Computed values

Al3Sc (Pm-3m), Mn on Sc's site; RPBE; local magnetic moment of the Mn defect atom along the cell's: 3.15 μB
cobalt silicide (CoSi) (P2_13), Mn at the Co position (MnCo); GGA-PBEsol (remark: it's magnetic in only some functionals); local magnetic moment of the Mn defect atom along the cell's: 0.00 μB
titanium silicide (TiSi2) (Fddd), Mn at the Ti position (MnTi), lattice parameters ordered a < b < c; GGA-PBEsol (remark: it's magnetic in only some functionals); local magnetic moment of the Mn defect atom along the cell's: 0.00 μB